reaction SiH3CH3* → SiH2CH3* + H* on Si-terminated CoSi2(111) precovered with 2.7 Me-amd per nm², 1.49 nm² cell, Me-amd: N,N'-dimethylacetamidinate by RPBE//rev-vdW-DF2 (remark: an adsorbed state may be short-lived; the layer rearranges into a lower form than its reference; the layer has a lower arrangement that the search missed; counts from the reactant's rearranged layer; the top may be too high, as its layer is in a higher form than the reactant's) -> reverse reaction barrier with respect to separately adsorbed products 1.91 eV
the reaction HCHO* → CH2* + O* on Ru(0001) precovered with 5.9 C2H5 per nm², 1.02 nm² cell by r2SCAN+rVV10//rev-vdW-DF2 (remark: the same calculation in rev-vdW-DF2 missed its lab check on clean surfaces' barriers; the layer rearranges into a higher form than its reference, and a lower one may exist) -> reverse reaction barrier with respect to separately adsorbed products 2.22 eV
surface reaction SiH2Cl2_ad → SiHCl2_ad + H_ad on Si-terminated WSi2(112) (tetragonal phase) in the presence of 12.9 coadsorbed O per nm², periodic surface cell of 1.24 square nanometres by RPBE//rev-vdW-DF2 (remark: the surface itself rearranges; the barrier may be too high, as the path starts above the reactants' lowest state; the layer rearranges into a higher form than its reference, and a lower one may exist; may include a further rebuilding of the surface) -> reverse reaction barrier with respect to separately adsorbed products 2.20 eV
dissociation of adsorbed HCHO into adsorbed HCO and H on CO-precovered Ir(111) (7.8 CO per nm²), periodic surface cell of 1.03 square nanometres by RPBE//rev-vdW-DF2 (remark: the layer rearranges into a higher form than its reference, and a lower one may exist; the saddle is mainly another motion than the bond's breaking) -> reverse reaction barrier with respect to separately adsorbed products 0.74 eV
elementary step SiH3CH3* → CH3* + SiH3* over the Si termination of TaSi2(10-12) in the presence of preadsorbed iodine (6.5 atoms/nm²), periodic surface cell of 1.53 square nanometres by r2SCAN+rVV10//rev-vdW-DF2 (remark: the same calculation in rev-vdW-DF2 missed its lab check on clean surfaces' barriers; the surface itself rearranges; the layer rearranges into a higher form than its reference, and a lower one may exist; an adsorbed state may be short-lived; the barrier may be far too high, as the path may not begin at the reactant's lowest pose; the search may have missed a lower arrangement of the layer; only an estimate, as no saddle converged) -> reverse reaction barrier with respect to separately adsorbed products 0.53 eV
reaction Si2H6* → 2 SiH3* on Co/Si-terminated CoSi(100) precovered with 2.6 acac per nm², 1.56 nm² cell, acac: acetylacetonate by optB88-vdW//rev-vdW-DF2 (remark: the same calculation in rev-vdW-DF2 missed its lab check on clean surfaces' barriers; the barrier may be too high, as the path starts above the reactants' lowest state) -> reverse reaction barrier with respect to separately adsorbed products 1.19 eV, TS energy vs. gas-phase reactant 0.56 eV